Simulation summary

an unsupported 8-cation-layer (101) slab cleaved from ferroelectric o-ZrO2 (Pca21) (polar axis c, in-plane lattice relaxed, with areas as cut, with 1 × (OH⁻ added on the positive face and H⁺ added on the negative face) per 37 Å² cell) was studied in one-shot HSE06 on r²SCAN+rVV10 orbitals and geometries (remark: not checked against measurements; rough, as the bare film leaves this phase), where its reaction energy relative to the bare film per pair of charges added to the surfaces, with uptake of H2O (negative if favorable) equals -2.839 eV. Within r²SCAN on r²SCAN+rVV10 geometries, an unsupported 8-cation-layer (011) slab cleaved from ferroelectric o-Hf0.5Zr0.5O2 (Pca21) (polar axis c, Hf and Zr in alternate planes, with 1 × (O replaced by NH) on each face per 37 Å² cell, faces named by its polarization as cut) (remark: not checked against measurements; the film left that phase as it relaxed, and what it became depends on the search; rough, as the bare film leaves this phase) is found to have an energy per O-to-NH exchange on the clean film by reaction with NH3 and loss of H2O (products minus reactants) of 1.232 eV. the 5-cation-layer free-standing R3 HfO2(111) slab (indexed on a 5.1 × 5.1 × 5.1 Å cell, with 4 H2O taken up on each face per 44 Å² cell, faces named by its polarization as cut) was studied in r²SCAN on r²SCAN+rVV10 geometries (remark: the same calculation in r2SCAN+rVV10 missed its lab check; the film left that phase as it relaxed, and what it became depends on the search; rough, as the bare film leaves this phase), where its average adsorption energy E_ads per H2O molecule, referenced to the clean slab (negative if favourable) equals -1.144 eV.